r2SCAN run on Ir3Si2 (#164) finished: frequency of the highest phonon mode = 469 1/cm, average phonon wavenumber = 226 1/cm, Debye temperature from the mean phonon frequency = 434 K, maximum phonon gap = 93 1/cm, vibrational zero-point energy = 42.1 meV per atom, specific heat c_v at 298 K = 0.175 J/(g K)
r²SCAN+SOC run on nevskite (bismuth monoselenide), hole transport (remark: The undoped crystal's own electrons and holes change the coefficient by 10 μV/K or more up to 10²⁰ per cm³ at 300 K, up to 10²⁰ at 600 K and up to 10²¹ at 900 K, and the second set's often at heavier doping and lower temperature too. Those values, of which some even have their sign reversed, hang on the overlap, and on giving electrons and holes the same relaxation time. r2SCAN can close a real gap. HSE06 gives these bands no gap) finished: S (900 K, doping 1e+18 cm⁻³) = -54 μV/K, S (900 K, doping 1e+19 cm⁻³) = -52 μV/K, S (900 K, doping 1e+20 cm⁻³) = -31 μV/K, S (900 K, doping 1e+21 cm⁻³) = 31 μV/K
r²SCAN+SOC run on Cd(N2H5)2(SO4)2 (cadmium hydrazinium sulfate) (#2), n-type carriers finished: peak relaxation-time-normalized power factor at 300 K = 4.1 ×10¹⁰ W/(m K² s), peak relaxation-time-normalized power factor at 600 K = 11 ×10¹⁰ W/(m K² s), peak relaxation-time-normalized power factor at 900 K = 19 ×10¹⁰ W/(m K² s)
r2SCAN run on Te (C2/m), Te 3d core level, reference: NiTe2, in space group 164 finished: electron binding energy with the Fermi level taken as zero = 572.77 eV, shift in binding energy = 0.15 eV, initial-state contribution to the core-level shift = 0.24 eV, screening correction to the initial-state core-level shift = -0.09 eV
r²SCAN+U run on FeO4Ru (#14), T/K = 300 finished: third-order anharmonic force in classically sampled thermal configurations as a percent of the harmonic force = 15, four-phonon scattering as a percentage of all scattering of heat-carrying phonons = 4, percent of lattice heat conduction due to interband phonon tunneling = 2
r2SCAN run on O6RhTeY (#163) finished: vibrational frequency with the highest IR intensity = 481 1/cm, IR intensity of the most intense mode = 2549 km/mol, total infrared absorption intensity = 6102 km/mol, highest LO frequency of the IR-active modes = 714 1/cm
r2SCAN run on N4SrTa2 (#63) (remark: has imaginary modes) finished: high-frequency relative permittivity = 10.3, optical index n = 3.21, Δn = 0.620, reflectivity below the band gap = 0.275, clamped-ion polarisability = 15.8 Å³ per formula unit, highest LO frequency of the IR-active modes = 879 1/cm
PBEsol+SOC run on Hf2Si (dihafnium silicide) (#140) finished: ρ(300 K) = 24.0 μΩ cm
r2SCAN run on Be2C (Fm-3m), at 300 K finished: phonon thermal conductivity = 110 W/(m K), lattice thermal conductivity without isotope scattering = 110 W/(m K), κ_ph with boundary scattering for 100 nm grains = 64 W/(m K), thermal diffusivity due to phonons = 35 mm²/s, volumetric heat capacity at constant volume = 3.13 MJ/(m³ K), heat-capacity-weighted anharmonic linewidth (% of frequency) = 0.46 [measured: thermal conductivity = 21 W/(m K) (cubic, 293 K)]
r2SCAN run on Sr3ZnNb2O9 (P-3m1) finished: E_hull = 0.0 meV per atom, cohesive energy E_c = 6.02 eV atom⁻¹, crystallographic density D_x = 5.63 g cm⁻³ [measured: density = 5.667 g/cm³ (1:2 ordered hexagonal perovskite, theoretical density from lattice parameters)]
r2SCAN run on B6Co21Mn2 (#225) finished: one-dimensional r.m.s. amplitude of vibration of manganese atoms at 298 K = 0.078 angstrom, one-dimensional r.m.s. amplitude of vibration of cobalt atoms at 298 K = 0.069 angstrom, one-dimensional r.m.s. amplitude of vibration of boron atoms at 298 K = 0.079 angstrom
r²SCAN+U run on AlGaMnO4 (#63), T/K = 600 finished: single-grain lattice thermal conductivity κ_l (a axis, 100 nm grain) = 4.2 W/(m K), lattice contribution to the thermal conductivity along b within one grain of size 100 nm = 3.6 W/(m K), lattice thermal conductivity κ_L of an individual 100 nm crystallite along the c axis = 8.0 W/(m K)
r2SCAN run on Al5Co4Mn (#123) finished: vibrational free energy F_vib at T = 50 K = 51 meV per atom, vibrational free energy F_vib at T = 100 K = 50 meV per atom, vibrational free energy F_vib at T = 200 K = 41 meV per atom, vibrational free energy F_vib at T = 298 K = 24 meV per atom, vibrational free energy F_vib at T = 600 K = -70 meV per atom, vibrational free energy F_vib at T = 1000 K = -252 meV per atom
r²SCAN+SOC run on Ag2PbO2 (silver plumbite) (#15) finished: thermopower S (undoped, T = 900 K) = -342 μV/K
HSE06+SOC run on BaZnO2 (Cmcm), electrons finished: S (300 K, doping 1e+18 cm⁻³) = -358 μV/K, S (300 K, doping 1e+19 cm⁻³) = -173 μV/K, S (300 K, doping 1e+20 cm⁻³) = -50 μV/K
r²SCAN+U run on CoPtRuO6 (P-31c) finished: one-dimensional r.m.s. amplitude of vibration of cobalt atoms at 0 K = 0.040 angstrom, one-dimensional r.m.s. amplitude of vibration of platinum atoms at 0 K = 0.026 angstrom, one-dimensional r.m.s. amplitude of vibration of ruthenium atoms at 0 K = 0.032 angstrom, one-dimensional r.m.s. amplitude of vibration of oxygen atoms at 0 K = 0.053 angstrom